[TPSS] Rb₂PdClF₂Br [Amm2, No. 38] (remark: doubtful: it includes the strain energy of another functional's geometry): E_mix (ref. Rb₂PdF₃Br and Rb₂PdCl₃Br, both Amm2) = 11.75 meV atom⁻¹
[LDA] Rb₂PdCl₂FBr [Amm2, No. 38] (remark: doubtful: it includes the strain energy of another functional's geometry): E_mix (ref. Rb₂PdF₃Br and Rb₂PdCl₃Br, both Amm2) = 9.069 meV atom⁻¹